First-principles data

crystalline GaSb (F-43m) containing 6.25 S_Sb impurities per hundred Sb sites (1.1×10²¹ cm⁻³), periodic array of neutral dopants, at the undoped r2SCAN+rVV10 lattice, no spin-orbit coupling; HSE06 on r²SCAN geometries (remark: not checked against measurements; the sampled k-points may miss some valleys); EF − E_CBM of the pure host at equal electron concentration with a homogeneous compensating background charge 0.612 eV
non-crystalline Ga-Zn oxide of metal composition Ga:Zn = 1:2, O atom (bonded to 1 Ga and 2 Zn; 3.54 Å from the defect) at interstitial H (charge -1; as a hydroxyl; nearest metals Ga at 2.4 Å, Ga at 2.6 Å, Zn at 2.6 Å, Zn at 2.8 Å and Zn at 3.0 Å); r2SCAN (remark: not checked against measurements; a learned potential made the glass; metals trap two of the electrons, and in HSE06 such forms are almost never as stable as charge +1; without the cell's charged background, about 0.2 eV higher per unit of positive charge; with the core hole its sign may differ); initial-state contribution to the O 1s binding energy shift from the average over O atoms in the defect-free film -0.29 eV; initial-state O 1s core-level shift (CLS) from the same atom's binding energy in the pristine structure 0.03 eV
2-atom zinc nucleus on the clean TaC(100) surface, lowest heaped or upright form; r²SCAN+rVV10; d_min(Zn-Zn) in the cluster 2.64 Å; d_min to surface Ta 2.70 Å; Q_Bader of the cluster 0.08 e; cluster net spin magnetic moment from Hirshfeld analysis 0.0 Bohr magnetons; E_adh, frozen free-cluster reference (positive = bound) 0.93 eV
O vacancy with added H near the amorphous HfO2/amorphous SiO2 interface, 5.5 Å into the amorphous SiO2 from interface 1; HISS (remark: one site in one model; a metastable level in HSE06; the same calculation in HSE06 missed its lab check); (+1/0) charge transition level above the a-HfO2 VBM 5.04 eV
amorphous In-Ga-Zn oxide (In:Ga:Zn = 1:2:1), random atom, defect-free; r²SCAN ΔSCF (remark: not checked against measurements; a learned potential made the glass); In 3d XPS binding-energy shift from the element's mean in the defect-free film (16-site average) 0.05 eV; In 3d core-level shift (CLS) from the mean In 3d BE of the defect-free film, minimum across 16 sites -0.56 eV; highest In 3d core-level shift among 16 sites, relative to the mean In 3d binding energy of the defect-free film 0.60 eV; 1σ width of the In 3d core-level shift (CLS) distribution for 16 sites 0.34 eV; mean shift in In 3d core-electron binding energy (ΔCEBE) across the 8 sites whose first coordination shell is 5 O, measured from the In average in the defect-free film 0.23 eV; mean shift in In 3d core-electron binding energy (ΔCEBE) across the 7 sites whose first coordination shell is 6 O, measured from the In average in the defect-free film -0.13 eV
InGaZnO4 (amorphous), In atom (bonded to 6 O and 1 H; to 6 O without the defect; 2.08 Å from the defect) at an O vacancy with one H 4.2 Å away (charge -1; as H on metal; the missing O was bonded to 2 In, 1 Ga and 1 Zn; the metals nearest to the vacant site are In at 1.6 Å, In at 2.0 Å, Zn at 2.2 Å, Ga at 3.3 Å and Ga at 3.4 Å); r2SCAN (remark: such values missed their lab check, which had only other elements; a learned potential made the glass; metals trap two of the electrons, and in HSE06 such forms are almost never as stable as charge +1); ¹¹⁵In quadrupolar coupling constant C_Q -145 MHz; quadrupolar asymmetry 0.79
dissociative electron attachment to gas-phase BCl2(NC4H8) producing BCl2⁻ and NC4H8, ligand: pyrrolidino; r²SCAN-D4//ωB97X-D3(BJ) (remark: not checked against measurements); thermochemical threshold at 0 K 3.90 eV
zinc-blende InP (space group No. 216), C(In) defect, charge +1; r²SCAN + T-matrix (remark: not checked against measurements; the defect's scattering is probably a little low; a charged defect's resonance can depend on the cell's size); minimum resonant phonon-scattering frequency, sharp or broad, from the phase shifts δ(ω) 3.1 THz
substrate-free Hf0.5Zr0.5O2 film with a thickness of 4 cation layers, cut parallel to the (100) plane of the polar Pca21 crystal, polar axis c, Hf and Zr in alternate planes, with 2 H2O taken up on each face per 26 Å² cell; LDA on r²SCAN+rVV10 geometries (remark: the same calculation in r2SCAN+rVV10 missed its lab check); surface energy (mean of both faces, relative to the crystal and free H2O at 0 K) -0.48 J/m2
Cl loss from adsorbed Al(CH3)2Cl to give Al(CH3)2* and Cl* on the Al/Ni termination of NiAl(110) in the presence of preadsorbed Ni (22.4 atoms nm⁻²), 0.94 nm² cell; RPBE//rev-vdW-DF2 (remark: the surface itself rearranges; the program warned about an electronic state; the layer rearranges into a higher form than its reference, and a lower one may exist); ETS − EIS, with the adsorbed reactant as initial state 0.80 eV
bixbyite In2O3 (space group No. 206), Sc(In) defect, C2-symmetric In site, charge +2, no free-carrier scattering, 1e20 defects/cm³; PBEsol (partly with r²SCAN force constants) + T-matrix and Boltzmann transport (remark: the same calculation in r2SCAN missed its lab check on dopants that give free carriers; the defect's scattering is probably a little low); mean phonon-defect scattering rate at 0.5 THz (force-constant perturbation only) 0.048 ns⁻¹; mean phonon-defect scattering rate at 1 THz (force-constant perturbation only) 0.70 ns⁻¹; mean phonon-defect scattering rate at 1.5 THz (force-constant perturbation only) 3.4 ns⁻¹; mean phonon-defect scattering rate at 2 THz (force-constant perturbation only) 13 ns⁻¹; mean phonon-defect scattering rate at 3 THz (force-constant perturbation only) 73 ns⁻¹; mean phonon-defect scattering rate at 4 THz (force-constant perturbation only) 73 ns⁻¹
β-Ga2O3, (Li(i)–N(O)) defect complex, charge +1, spin 1/2, on the O site with 3 Ga at a mean 1.87 Å, about C1 symmetry, nucleus: Ga with 3 O at 1.84 to 1.87 Å and 1 N at 1.89 Å, 1.89 Å from the atom with the most spin; HSE06; e²qQ/h for ⁶⁹Ga 15.3 MHz; η_EFG 0.46; integrated spin magnetization in the atom's Voronoi volume -0.001 electrons; atomic s spin population ρs (PAW sphere) -0.007 electrons; p-projected spin magnetization within the atom's PAW sphere -0.010 electrons; atomic d spin population ρd (PAW sphere) 0.009 electrons
non-crystalline HfO2 carrying 6.7 OH per nm² of surface, C atom (bonded to 3 H and Si; one of 3 alike) of intact adsorbed SiMe3(OH), coverage 0.84 per nm²; r²SCAN ΔSCF on r²SCAN+rVV10 geometries (remark: not checked against measurements; one small patch, and a learned potential made the glass); core-level C 1s binding-energy shift (relative to C bonded to 3 H and Si in gaseous SiMe3(OH)) -1.03 eV; initial-state part of the C 1s shift (relative to C bonded to 3 H and Si in gaseous SiMe3(OH)) 0.26 eV; final-state (screening) part of the C 1s shift (relative to C bonded to 3 H and Si in gaseous SiMe3(OH)) -1.29 eV
otherwise clean Si(001)-2×1, strained by +1.5% in its plane, reaction SiH2Cl* → SiHCl* + H* (decomposition of an adsorbed fragment; the group's H moves to a surface Si atom that is two bonds from its site) at the two atoms of one dimer (Si-SiH2Cl and Si-Cl), 2.44 nm² cell; r²SCAN+rVV10 (remark: this method missed its lab check on barriers; a bare dimer is flat rather than buckled in some state; a spin crossing wasn't calculated; on this stretched face a flat dimer may be lower; the reference surface relaxed to a lower form); forward activation energy 0.90 eV
0.8 O atoms nm⁻² on initially bare Si0.5Ge0.5(100) with p(2×2) buckled dimers, 1.23 nm² cell; r²SCAN+rVV10 (remark: a rebuilt layer, which a real surface needn't reach; one random arrangement of the alloy); Q_Bader (mean) of added O bound to 2 Si -1.69 e; d(O-Si), mean for added O bonded to 2 Si 1.652 Å
amorphous phase of La2O3, reaction La-O + HCl → La-Cl + H-O of one molecule with one La-O bond, at one 2.46 Å bond picked as typical, with the attacked La bonded to 7 O, and the leaving O to 4 La at angles of 104°, 106° and 135° to the bond, before the molecule comes; r²SCAN+rVV10 (remark: a learned potential made the glass); net charge on the attacked La by Bader partitioning 2.08 e; Bader charge on the leaving O atom -1.40 e
a-InGaZnO (In:Ga:Zn = 2:1:1), Ga atom (bonded to 4 O; 3.57 Å from the defect) at an O vacancy (charge +2; the missing O was bonded to 3 In and 1 Zn; nearest metals In at 2.2 Å, In at 2.4 Å, In at 2.4 Å, Zn at 2.9 Å and Ga at 3.5 Å); r2SCAN (remark: such values missed their lab check; a learned potential made the glass; includes a lasting rearrangement of the glass); ⁷¹Ga C_Q 18.8 MHz; quadrupolar asymmetry 0.14
S/Cu(100) with 3.9 S atoms nm⁻² adsorbed on the originally clean surface, 1.01 nm² cell; r²SCAN+rVV10; Q_Bader (mean) of added S bound to 4 Cu -0.68 e; d(S-Cu), mean for added S bonded to 4 Cu 2.252 Å
Ga on W's site in amorphous W39Si23N38, mean over sites; r2SCAN (remark: a learned potential made the glass); Bader effective charge of Ga, positive for electron loss 0.52 e; QTAIM atomic volume of Ga 13.2 Å^3; Ga magmom 0 Bohr magnetons; distance from Ga to its nearest neighbor 2.06 Å
reaction of the HF2⁻ anion with Si(OH)F2–OSiH3 (model compound for SiO2) that cleaves the Si–O linkage in water, 6 further explicit waters, etchant at 1 mol/L, associative path; ωB97M-V/SMD//B3LYP-D4 (remark: this method missed its lab check); gas-phase electronic component of the free-energy barrier at 25 °C -2.1 kJ/mol; solvation contribution to the Gibbs free energy of activation (implicit solvent, 25 °C) -27.8 kJ/mol; contribution of the zero-point energy change to the free energy of activation at 25 °C 4.2 kJ/mol; thermal enthalpy contribution to the Gibbs free energy of activation at 25 °C -0.4 kJ/mol; entropic contribution (−TΔS‡) to the Gibbs free energy of activation at 25 °C 55.2 kJ/mol
conversion of [HfF4(H2O)4] to [HfF5(H2O)2]⁻ in water by uptake of one F⁻ ion and loss of 2 H2O; ωB97M-V/SMD//B3LYP-D4 with no outer waters (remark: this method missed its lab check; the method's mean absolute error on like measurements is 9.3 log units); log₁₀ K_bind (25 °C) 20.0; standard reaction free energy ΔG° at 25 °C -114.0 kJ/mol
hydroxylated α-Al2O3(0001), with 15.3 bridging OH per nm², reaction O-TaCl4* + H2O → O-TaCl3(OH)* + HCl (co-reactant's ligand exchange; following O-H* + TaCl5 → O-TaCl4* + HCl; the grafted Ta is bonded to one O and two OH of the surface), 1.37 nm² cell; transition-state theory on HSE06-D3(BJ)//r²SCAN+rVV10 (remark: r2SCAN+rVV10 missed its lab check on barriers; a higher saddle may lie on the way; a lower path may exist); common logarithm of the reaction rate in s⁻¹ per open site under 1 Torr of reactant gas at 100 °C -3.0; common logarithm of the reaction rate in s⁻¹ per open site under 1 Torr of reactant gas at 200 °C -2.0; common logarithm of the reaction rate in s⁻¹ per open site under 1 Torr of reactant gas at 300 °C -1.3; common logarithm of the reaction rate in s⁻¹ per open site under 1 Torr of reactant gas at 400 °C -0.9; base-10 logarithm of the forward reaction rate constant (s⁻¹) from the adsorbed complex at 100 °C -1.5; base-10 logarithm of the forward reaction rate constant (s⁻¹) from the adsorbed complex at 200 °C 1.4
non-crystalline In-Ga oxide of metal composition In:Ga = 1:2, O atom (bonded to 4 In; 3.52 Å from the defect) at an O vacancy (charge +2; the missing O was bonded to 1 In and 2 Ga; nearest metals Ga at 2.1 Å, Ga at 2.4 Å, Ga at 2.8 Å, In at 3.2 Å and Ga at 3.4 Å); LAK on r²SCAN geometries (remark: such values missed their lab check; a learned potential made the glass; includes a lasting rearrangement of the glass); ¹⁷O QCC (C_Q) 2.34 MHz
Hf(NMe2)4 adsorbed on fluorinated monoclinic ZrO2(001), with 7.5 bridging F per nm², coverage 0.93 per nm², intact; ωB97M-V//r²SCAN+rVV10 (remark: not checked against measurements); adsorption energy (negative if bound) -3.65 eV